DFT results

r²SCAN predicts that Sr2IrZnC [P4/mmm] (in the unit cell of Sr2IrAuC) has a product of resistivity and electron mean free path along the c direction of 9.570 10⁻¹⁶ Ω m².
r²SCAN gives MgHf2Ir3 [P4/mmm] a product of resistivity and electron mean free path along the c direction of 6.605 10⁻¹⁶ Ω m².
r²SCAN predicts that SrLa2YRu [P4/mmm] has a product of resistivity and electron mean free path along the c direction of 27.02 10⁻¹⁶ Ω m².
r²SCAN+rVV10 gives RhAuSn2 [P-3m1] a product of resistivity and electron mean free path along the c direction of 18.34 10⁻¹⁶ Ω m².
r²SCAN predicts that HfTiRuN3 [I4mm] has a product of resistivity and electron mean free path along the c direction of 79.22 10⁻¹⁶ Ω m².
r²SCAN predicts that SrPtGe3 [I4mm] has a product of resistivity and electron mean free path along the c direction of 20.40 10⁻¹⁶ Ω m².
PBEsol predicts that Ti2AgZn [I4/mmm] has a product of resistivity and electron mean free path along the c direction of 13.04 10⁻¹⁶ Ω m².
PBEsol predicts that CuAuSn [R-3m] has a product of resistivity and electron mean free path along the c direction of 13.42 10⁻¹⁶ Ω m².
r²SCAN predicts that HfMo2CN2 [I4mm] (in the unit cell of HfNb2CN2) has a product of resistivity and electron mean free path along the c direction of 225.4 10⁻¹⁶ Ω m².
r²SCAN gives Ta4NiAl [I422] a product of resistivity and electron mean free path along the c direction of 13.41 10⁻¹⁶ Ω m².
PBEsol gives YAuZnAl2 [I4mm] (on the lattice of YCuZnAl2) a product of resistivity and electron mean free path along the c direction of 13.53 10⁻¹⁶ Ω m².
PBEsol predicts that AuCu2Sn [P3m1] has a product of resistivity and electron mean free path along the c direction of 8.807 10⁻¹⁶ Ω m².
PBEsol predicts that V2W3 [R-3m] has a product of resistivity and electron mean free path along the c direction of 8.922 10⁻¹⁶ Ω m², a Hill-averaged Poisson ratio of 0.324, a polycrystalline longitudinal sound velocity of 5.290 km/s, a transverse acoustic velocity vT in polycrystalline form of 2.697 km/s and a θD from the mean sound velocity of 368.6 K.
r²SCAN predicts that PtNiSi4 [R-3m] has a product of resistivity and electron mean free path along the c direction of 18.01 10⁻¹⁶ Ω m².
r²SCAN predicts that InGe2Te3 [P-3m1] (in the unit cell of InSn2Te3) has a product of resistivity and electron mean free path along the c direction of 20.70 10⁻¹⁶ Ω m².
PBEsol predicts that Ti2HfRh3 [P4/mmm] (in the unit cell of Ti2NbRh3) has a product of resistivity and electron mean free path along the c direction of 13.15 10⁻¹⁶ Ω m².
r²SCAN predicts that Sc3Pd2Au [P4/mmm] has a product of resistivity and electron mean free path along the c direction of 9.528 10⁻¹⁶ Ω m².
r²SCAN predicts that SrAu2Si2 [I4/mmm] has a product of resistivity and electron mean free path along the c direction of 12.18 10⁻¹⁶ Ω m².
r²SCAN predicts that Sr2Zn3Ge [R-3m] has a product of resistivity and electron mean free path along the c direction of 9.528 10⁻¹⁶ Ω m².
r²SCAN+D3(BJ) predicts that V2Ga [I4/mmm] (in the unit cell of V2Al) has a product of resistivity and electron mean free path along the c direction of 42.34 10⁻¹⁶ Ω m².
r²SCAN predicts that ZrMo2CN2 [I4mm] has a product of resistivity and electron mean free path along the c direction of 153.7 10⁻¹⁶ Ω m².
PBEsol predicts that Cu2In3 [P-3m1] (in the unit cell of Pd2In3) has a product of resistivity and electron mean free path along the c direction of 9.415 10⁻¹⁶ Ω m².
r²SCAN gives CaAgSi3 [I4mm] a product of resistivity and electron mean free path along the c direction of 59.92 10⁻¹⁶ Ω m².
PBEsol gives BaIrTe [P-6m2] a product of resistivity and electron mean free path along the c direction of 57.64 10⁻¹⁶ Ω m².